crystal & space group & system & method & result \\
\hline
Sr2Al2O5 & Ima2 & - & r2SCAN+rVV10 & magnetic moment per atom 0.00 μB/atom \\
Ba3SnO4 & Pmn2_1 & K replacing Ba (KBa) & r2SCAN, against HSE06's band edges & defect donor level below the conduction band edge 2.23 eV; dopant acceptor level above the VBM 0.69 eV \\
Lu8Y7GaO24 & P-3m1 & - & r²SCAN & elastic shear modulus 61 GPa; tensile modulus 162 GPa \\
BiCo2O6 & P42/mnm & - & r²SCAN & mass density 7.49 g cm⁻³; energy above the convex hull of competing phases 120 meV atom⁻¹; cohesive energy of the solid 4.19 eV/atom; DOS at EF 0.17 per eV per atom \\